r²SCAN+rVV10 run on clean AlN(10-10) surface, reaction CBr4(g) → CBr3* + Br* (dissociative adsorption; CBr3 goes to the Al atom and Br to the N atom) at two bonded surface atoms (bare Al and bare N), 1.23 nm² supercell (remark: a much lower form of the product may exist) finished: length of the new C-Al bond in the product = 2.06 Å, length of the new Br-N bond in the product = 1.95 Å
r²SCAN+rVV10 run on amorphous Al2O3 with 7.2 F/nm², ligand transfer F* + Zn(CH3)2 → CH3* + ZnF(CH3), which hands CH3 to a top Al atom (originally bonded to 2 O and 2 F), 1.11 nm² surface cell (remark: one patch of a glass that a learned potential made; the surface is metastable, as it has a lower form) finished: length of the new C-Al bond in the product = 1.92 Å